DFT results

[PBEsol] Ti3VC2Sb2 (space group P3m1): mean density of states in a window of roughly ±0.2 eV centred on E_F = 0.510 states/eV per atom, G_VRH = 79.06 GPa, VRH-averaged elastic modulus E = 203.1 GPa, elastic stiffness c11 = 248.4 GPa, elastic stiffness c12 = 140.1 GPa, elastic stiffness c13 = 92.79 GPa
[PBEsol] tetragonal CaZrSb (space group P4/nmm): mean density of states in a window of roughly ±0.2 eV centred on E_F = 0.358 states/eV per atom, G_VRH = 36.21 GPa, VRH-averaged elastic modulus E = 91.52 GPa, elastic stiffness c11 = 104.5 GPa, elastic stiffness c12 = 61.22 GPa, elastic stiffness c13 = 33.37 GPa
[HSE06] hexagonal CuAu (space group P6/mmm): mean density of states in a window of roughly ±0.2 eV centred on E_F = 0.254 states/eV per atom
[HSE06] trigonal Rh₃PtGa₂ (space group P3̄m1), on the lattice of Rh3NiGa2: mean density of states in a window of roughly ±0.2 eV centred on E_F = 0.342 states/eV per atom
[optPBE-vdW] orthorhombic Zr₄PdAg (space group Cmmm): mean density of states in a window of roughly ±0.2 eV centred on E_F = 0.531 states/eV per atom
[HSE06] WAl2Cu (space group P4/mmm): mean density of states in a window of roughly ±0.2 eV centred on E_F = 0.385 states/eV per atom
[r2SCAN] tetragonal La₃ZnIn₂ (space group P4/mmm), +2.25% biaxial strain in the (001) plane, other dimensions held: mean density of states in a window of roughly ±0.2 eV centred on E_F = 0.842 states/eV per atom, strain-induced change in total energy = 9.487 meV per atom, mean in-plane normal stress in the tension-positive convention = 2.166 GPa
[r²SCAN+D3(BJ)] tetragonal SrAlAgSn₂ (space group I4̄m2): mean density of states in a window of roughly ±0.2 eV centred on E_F = 0.301 states/eV per atom
[HSEsol] orthorhombic MoRu₃Al₂ (space group Cmmm): mean density of states in a window of roughly ±0.2 eV centred on E_F = 0.195 states/eV per atom
[vdW-DF3-opt2] tetragonal Sc₃PtNi₂ (space group P4/mmm): mean density of states in a window of roughly ±0.2 eV centred on E_F = 0.607 states/eV per atom
[HSE06+D3(BJ)] monoclinic Sn₂TiSe₄Te₂ (space group C2/m), at 3 GPa: mean density of states in a window of roughly ±0.2 eV centred on E_F = 0.249 states/eV per atom
[N12] tetragonal IrPd (space group P4/mmm): mean density of states in a window of roughly ±0.2 eV centred on E_F = 1.254 states/eV per atom, average Fermi velocity = 3.950 10⁵ m/s, G_VRH = 118.8 GPa, VRH-averaged elastic modulus E = 310.6 GPa, elastic stiffness c11 = 440.7 GPa, elastic stiffness c12 = 165.1 GPa
[LDA] trigonal WVS₃Se (space group P3m1), +1.5% biaxial strain in the (0001) plane: mean density of states in a window of roughly ±0.2 eV centred on E_F = 0.409 states/eV per atom, spin polarisation near the Fermi level = -41.46 %, largest atomic spin magnetic moment = 0.556 Bohr magnetons
[HSE06+D3(BJ)] ReMoSSe3 (space group P3m1): mean density of states in a window of roughly ±0.2 eV centred on E_F = 0.347 states/eV per atom, G_VRH = 50.88 GPa, VRH-averaged elastic modulus E = 121.3 GPa, elastic stiffness c11 = 179.9 GPa, elastic stiffness c12 = 13.12 GPa, elastic stiffness c13 = 33.75 GPa
[AM05] Ni3Al (space group I4/mmm): mean density of states in a window of roughly ±0.2 eV centred on E_F = 1.242 states/eV per atom, average Fermi velocity = 1.851 10⁵ m/s
[PBEsol] orthorhombic Co₄AlIn₂Ge (space group Pmmm), +4.5% biaxial strain in the (001) plane: mean density of states in a window of roughly ±0.2 eV centred on E_F = 0.598 states/eV per atom, spin polarisation near the Fermi level = 23.04 %, largest atomic spin magnetic moment = 0.639 Bohr magnetons, strain-induced change in total energy = 41.81 meV per atom, mean in-plane normal stress in the tension-positive convention = 10.20 GPa
[PBEsol] hexagonal ZnGeN₂ (space group P6₃/mmc) (remark: doubtful): mean density of states in a window of roughly ±0.2 eV centred on E_F = 0.253 states/eV per atom
[HSE12+SOC] NbVN (space group P4/nmm): mean density of states in a window of roughly ±0.2 eV centred on E_F = 0.285 states/eV per atom
[HSEsol] Ni2CuIn (space group P4/mmm): mean density of states in a window of roughly ±0.2 eV centred on E_F = 0.238 states/eV per atom, average Fermi velocity = 6.631 10⁵ m/s
[PBEsol] tetragonal TiWSi (space group P4/nmm), on the lattice of TiVSi: mean density of states in a window of roughly ±0.2 eV centred on E_F = 0.514 states/eV per atom
[rMS-RPBEl] A15 Zr₃Au: mean density of states in a window of roughly ±0.2 eV centred on E_F = 0.979 states/eV per atom
[r2SCAN] cubic Mo₆GaSb (space group Pm3̄): mean density of states in a window of roughly ±0.2 eV centred on E_F = 0.486 states/eV per atom
[PBEsol+SOC] InGe (space group P4/mmm): mean density of states in a window of roughly ±0.2 eV centred on E_F = 0.494 states/eV per atom, average Fermi velocity = 11.85 10⁵ m/s
[WC] hexagonal Y₂AgAuTe (space group P6̄m2), at 3 GPa: mean density of states in a window of roughly ±0.2 eV centred on E_F = 0.996 states/eV per atom